Calculated properties

We ran ωB97X-D3(BJ) on the transition state of the gas-phase ligand exchange Sc(MeCp)3 + Al(CH3)3 → Sc(MeCp)2(CH3) + Al(MeCp)(CH3)2 (singlet channel, step 1 out of 2) and found that its distance between the Sc and C atoms whose bond is broken in the reaction is 2.58 Å, its Sc–C Mayer BO (bond cleaved in the reaction) is 1.31, its distance between the Al and C atoms whose bond is broken in the reaction is 1.97 Å, its Al–C Mayer BO (bond cleaved in the reaction) is 0.99, its separation of the scandium and carbon atoms between which the reaction forms a bond is 3.25 Å and its Mayer bond order of the new Sc–C bond made by the reaction is 0.13.

When an O atom (bonded to 4 In; to 4 In and 1 Ga without the defect; 2.68 Å from the defect) at an O vacancy holding two H (charge +2; as one H on metal and a hydroxyl; the missing O was bonded to 1 In and 2 Ga; nearest metals Ga at 2.0 Å, Ga at 2.1 Å, In at 2.4 Å, In at 3.0 Å and Ga at 3.7 Å) in amorphous oxide of In and Ga in the atomic ratio 2:1 is calculated with r2SCAN (remark: such values missed their lab check; a learned potential made the glass; the sign means little, as η is near 1), the ¹⁷O quadrupole coupling C_Q (eQV_zz/h) is -1.28 MHz and the asymmetry parameter η of the electric field gradient tensor is 0.93.

We ran r2SCAN on a vacancy–silicon defect pair (V_O–Si_Zr) in monoclinic ZrO₂ [P2₁/c, no. 14] (charge +2, at a 4-fold site of O and a 3-fold site of O, C1 symmetry, local vibrational mode: the 2nd highest of 2) (remark: its lab check passed, but had no case like this; may lie within the host's longitudinal optical band) and found that its ²⁸Si→³⁰Si isotope shift of the harmonic frequency for the defect's Si atom is -8.5 cm^-1 and its harmonic isotopic shift on replacing ¹⁶O with ¹⁸O at a site 1.67 Å from the defect's Si is -14.7 cm^-1.

When ZrBr₄* + SiI₃* → ZrBr₃* + SiBrI₃* on Si-terminated ZrSi₂(021), indexed in the c < a < b setting is calculated with RPBE//rev-vdW-DF2 (remark: this method puts whole depositions too far uphill; an adsorbed state has a lower form, perhaps behind a barrier), the reaction energy for separately adsorbed reactants and products is 0.82 eV.

When the substitution step from [MoO(OH)₃(H₂O)] + C₂H₈O₇P₂ to [MoO(C₂H₆O₇P₂)(OH)(H₂O)₂] + H₂O in water (ligand, in any protonation state: 1-hydroxyethane-1,1-diphosphonate) is calculated with PBE0-D3(BJ)/SMD//B3LYP-D4 with no outer waters (remark: not checked against measurements, and ωB97M-V/SMD's mean absolute error on binding constants is 9.3 log units), the log_10 K (25 °C) is 8.5.

When the etch step *TaOF + *F → TaOF2(g) (the Ta is an adatom, and takes F from the terrace) on Ta(110) with 7.3 F per nm² on its terrace (1.23 nm² cell) is calculated with RPBE//r2SCAN+rVV10 (remark: not checked against measurements; a higher saddle may lie on the way; its electronic state is in doubt), the activation energy Ea is 0.86 eV and the reverse activation energy from the adsorbed products is 0.68 eV.

When the decomposition of surface-bound CH₃N(C)CH₂CHCH₂ to surface-bound CH₃N(C)CH₂CCH₂ and hydrogen adatom on Ni(111) is calculated with optB88-vdW//rev-vdW-DF2 (remark: the same calculation in rev-vdW-DF2 missed its lab check), the forward activation barrier from the adsorbed reactant is 0.79 eV.

When gaseous tBu-dad (name: 1,4-di-tert-butyl-1,4-diazabutadiene) is calculated with binary-encounter-Bethe (BEB) theory on G0W0 levels//ωB97X-D3(BJ) (remark: not checked against measurements), the energy of the electron-impact ionisation cross-section maximum is 74 eV.

When an O atom (bonded to 4 In; 1.74 Å from the defect) at interstitial H (charge +1; as a hydroxyl; nearest metals In at 2.6 Å, In at 2.6 Å, In at 2.6 Å, In at 2.7 Å and In at 2.8 Å) in glassy In₂O₃ is calculated with r2SCAN (remark: such values missed their lab check; a learned potential made the glass), the ¹⁷O quadrupole coupling C_Q (eQV_zz/h) is 3.11 MHz and the asymmetry parameter η of the electric field gradient tensor is 0.66.

We ran r2SCAN on Mg at the coherent Rh(111)/Ru(0001) interface (1 solute per 0.75 nm², 1:1 surface unit cell match, twist angle 0°, Ru strain -0.6% and -0.6%) (remark: not checked against measurements; an idealized interface, with no sites tried inside the Ru; the host has moments that may be an artifact; the conductor would break within itself first) and found that its energy change on moving the solute from a substitutional site in bulk rhodium to the ruthenium fracture surface (negative if bound) is 0.11 eV.

We ran harmonic transition-state theory on RPBE//rev-vdW-DF2 on the surface reaction Al(CH₃)₂Cl_ad → Al(CH₃)₂_ad + Cl_ad on Al-terminated Al₃Ti(110) in the presence of 8.6 coadsorbed Br per nm² (surface cell area 1.4 nm²) (remark: the layer has a lower arrangement that the search missed; the surface itself rearranges; counts from the reactant's rearranged layer; the top may be too high, as its layer is in a higher form than the reactant's; may include a further rebuilding of the surface; may be too fast, as any rise to the separated fragments isn't counted) and found that its base-10 logarithm of the reaction probability per incident gas molecule at 300 °C, if not blocked by the layer is -25.1.

We ran optB88-vdW//rev-vdW-DF2 on Ni(CH3C(CH2)CH3)(tmeda)Cl adsorbed on Al-terminated Ni2Al3(10-11) (tmeda: tetramethylethylenediamine) (remark: the same calculation in rev-vdW-DF2 missed its lab check; a pose with a barely broken bond is lower; some starts fell apart, so it may be short-lived) and found that its E_form (ref. Ni(s), CH₄(g), NH₃(g), HCl(g), H₂(g)) is 6.73 eV.

We ran DD-PBE0 on HSE06 geometries on Mg on Hf's site next to Ti on Hf's site in monoclinic HfO2 [P21/c] (charge -1, spin 1/2, about C1 symmetry, nucleus: Hf with 7 O at 2.03 to 2.23 Å, 2.17 Å from the atom with the most spin) (remark: this charge is never the stable one) and found that its site spin magnetisation (Voronoi-cell integration) is -0.011 electrons.

We ran PBEsol (partly with r2SCAN force constants) + T-matrix on Tl on Si's site in diamond cubic Si [Fd-3m] (charge -1) (remark: not checked against measurements) and found that its frequency of the lowest phonon-scattering resonance, sharp or broad, determined from scattering phase shifts is 1.6 THz.

When the fivefold site on the (011̄2) surface of FeF₃ (1.33 nm² surface cell) is calculated with HSE06-D3(BJ)//r2SCAN+rVV10, the slab VBM vs. vacuum is -10.86 eV and the slab EC relative to the vacuum level is -6.45 eV.

We ran r2SCAN+rVV10 on perovskite-structured KNbO₃ (orthorhombic Amm2 film, (110) epitaxy, isotropic in-plane strain -2%, pseudocubic b ≥ a) (remark: not checked against measurements) and found that its mean polar off-centring of niobium along the a axis is 0.127 Å, its mean polar off-centring of niobium along the b axis is 0.127 Å and its mean polar displacement Δ_Nb along c is 0.000 Å.